First-principles data

formula	system	functional	remark	reduction of the lattice thermal conductivity at 300 K [%]	added thermal resistivity at 300 K [m K/kW]
zinc-blende silicon carbide	C-site Pt, neutral, 1e20 defects/cm³	HSE06 (partly with r2SCAN force constants) + T-matrix and Boltzmann transport	the same calculation in r2SCAN missed its lab check; from a small supercell, whose images affect the defect strongly	72	4.9